{"formula": "cadmium bromide", "case": "V_Cd^{0} center in a sheet, 36-atom cell", "xc": "DFT-HSE06", "calculated widest gap near the Fermi level [eV]": 4.105, "calculated gap between filled and empty levels [eV]": 0.153, "net spin moment of the cell [μB]": 2, "largest spin moment on one atom [μB]": 0.196}
{"formula": "rhombohedral Hf2ZrS6", "sg": "#148", "case": "Hf_Zr^{0} center, 36-atom cell", "xc": "PBE+D3(BJ)", "mean outward shift of the defect site's first shell of neighbours [Å]": -0.019, "largest shift of a host atom [Å]": 0.020}
{"formula": "tetragonal CsPbICl2", "sg": "#123", "xc": "rSCAN", "remark": "doubtful: it includes the strain energy of another functional's geometry", "formation energy [eV per atom]": -1.57}
{"formula": "orthorhombic nickel monosilicide(010) surface", "sg": "#59", "case": "11.4 Å film", "xc": "DFT (LDA)", "remark": "doubtful: it includes the strain energy of another functional's geometry", "surface energy [J/m²]": 2.02}
{"formula": "monoclinic W2S3Se", "sg": "#8", "case": "two-dimensional crystal, 2 layers", "xc": "DFT (LDA)", "remark": "doubtful", "electron affinity [eV]": 4.05}
{"formula": "La2NiS4", "sg": "I4/mmm", "xc": "DFT-PBE", "density of states within about 0.2 eV of the Fermi level [states/eV per atom]": 0.726, "spin polarisation near the Fermi level [%]": -49.89, "shear modulus (Hill average) [GPa]": 14.66, "Young's modulus (Hill average) [GPa]": 40.87, "elastic constant C11 [GPa]": 85.34, "elastic constant C12 [GPa]": 75.29}
{"formula": "tetragonal TiRuNiAl(110) surface", "sg": "#99", "case": "6.4 Å film", "xc": "DFT-PBE", "work function [eV]": 4.68}
{"formula": "BC8 germanium(110) surface", "case": "9.8 Å film, hydrogen-capped", "xc": "PET-OMat-S (machine-learned potential)", "surface energy relative to the bulk and H2 molecules [J/m²]": 0.339}